Computed values

Mn4Al11 [P-1], (101) surface by r2SCAN meta-GGA -> surface formation energy 1.47 J m⁻²
orthorhombic YF3 [Pnma], (121) surface by r2SCAN meta-GGA -> surface formation energy 0.85 J m⁻²
chalcopyrite cadmium germanium arsenide (103) by r²SCAN+rVV10 -> surface formation energy 0.75 J m⁻²
Ni5GaAs [P4/mmm], (113) surface, no spin by r2SCAN meta-GGA -> surface formation energy 1.86 J m⁻²